DFT results

Formula  Case  Functional  Remark  Result
NH3/graphene (one molecule, free-standing sheet, one C6 ring missing, 6 rim C replaced by O)  -  rev-vdW-DF2 on r²SCAN+rVV10 geometries  r2SCAN+rVV10 missed its lab check on the few such cases measured; partly strain, at r2SCAN+rVV10's lattice constant  ΔETS for permeation (vs. free gas) 0.321 eV; activation barrier Ea for the physisorbed species to penetrate the sheet 0.52 eV
one H2O molecule on free-standing monolayer h-BN with a ten-atom hole (two fused rings) whose 8 rim atoms each carry one H  the relaxed defect's two sides differ, and one is called the upper  RPBE-D3(0) on r²SCAN+rVV10 geometries  r2SCAN+rVV10 missed its lab check on the few such cases measured; bonds of the sheet break open; the molecule pulls one of the sheet's atoms from its place; H2 comes free of the sheet; one such state, which may not be the lowest  energy relative to the free gas (dissociated) -0.88 eV